According to r2SCAN+rVV10, Mn1 Se4 Sn1 Tl2 (space group I-42m, no. 121) has a conduction-band effective mass parallel to the ab plane of 0.41 m_0 and an effective mass of electrons along the crystallographic c axis of 0.48 m_0.

At the r²SCAN level, MnNi3Zn4 (space group Immm) shows an elastic stiffness constant C11 of 170 GPa, an elastic stiffness constant C12 of 148 GPa, an elastic stiffness constant C13 of 128 GPa, an elastic stiffness constant C22 of 200 GPa, an elastic stiffness constant C23 of 90.5 GPa and an elastic stiffness constant C33 of 207 GPa.

According to r²SCAN, LaNiP (space group P63/mmc) has a DOS at E_F of 0.39 per eV per atom.

At the r²SCAN level, Al2 La2 Ni1 Pd3 (space group P3m1, no. 156) shows a n(Pd 4d) per atom summed over filled states of 9.3, a band center ε_4d − E_F of occupied Pd states of -3.60 eV, a n(Al 3p) per atom summed over filled states of 2.1 and a band center ε_3p − E_F of occupied Al states of -2.80 eV.

At the r²SCAN level, Ge2 Nb1 O8 Y1 (space group I-4m2, no. 119) shows an electric field gradient (EFG) V_zz at yttrium nuclei of 11.3 ×10²¹ V/m², an electric field gradient asymmetry η at the yttrium nucleus of 0.00, an electric field gradient (EFG) V_zz at niobium nuclei of -0.78 ×10²¹ V/m², an electric field gradient asymmetry η at the niobium nucleus of 0.00, a Nb NQCC (absolute value) of 6.04 MHz and a max. NQR freq. (Nb) of 1.01 MHz.

According to r²SCAN, Ga3 Rh1 Y8 (space group P63mc, no. 186) has a nearest-neighbour Y–Rh distance of 2.75 Å and a nearest-neighbour Y–Ga distance of 2.94 Å.

According to r2SCAN+rVV10, Cl6 Ir1 Pb1 (space group P-1, no. 2) has an electron density-of-states effective mass of 8.0 m_0, an effective conduction band density of states (300 K) of 5.7e+20 cm^-3, a splitting between the lowest CB and the next like-spin CB of 0.03 eV, an effective hole mass of 2.0 m_0, a m*_DOS,h of 3.2 m_0 and an effective density of states for holes at T = 300 K of 1.5e+20 cm^-3.

At the r2SCAN+rVV10 level, the 121Sb Mössbauer spectrum of Cr1 Sb1 Te3 (space group Pnma, no. 62) shows an isomer shift at Sb nuclei (InSb standard) of -4.99 mm/s, a nuclear quadrupole coupling constant of antimony of 6.36 mm/s, an electric field gradient (EFG) V_zz at antimony nuclei of -14.5 ×10²¹ V/m² and an electric field gradient asymmetry η at the antimony nucleus of 0.29.

At the r²SCAN level, Ho2 K3 O6 Y1 (space group C2/m, no. 12) shows an avg. Bader charge (K) of 0.81 e, an avg. Bader charge (Ho) of 2.12 e, an avg. Bader charge (Y) of 2.16 e and an avg. Bader charge (O) of -1.47 e.

According to r2SCAN+U, Cr2 F2 Ge1 O4 (space group Pnma, no. 62) has an elastic stiffness constant C11 of 224 GPa, an elastic stiffness constant C12 of 75.0 GPa, an elastic stiffness constant C13 of 98.7 GPa, an elastic stiffness constant C22 of 208 GPa, an elastic stiffness constant C23 of 74.2 GPa and an elastic stiffness constant C33 of 181 GPa.

At the r²SCAN level, N6 Sc3 Ti2 Zr1 (space group C2/m, no. 12) shows an absorption cross section per unit volume of a small sphere in water from 400 to 700 nm of 26 μm²/μm³ and an absorption cross section per unit volume of a small sphere in water from 700 to 1350 nm of 16 μm²/μm³.

According to r²SCAN, Ir4 Pt1 Rh4 (space group I4/mmm, no. 139) has a volume per atom of 14.1 Å^3/atom.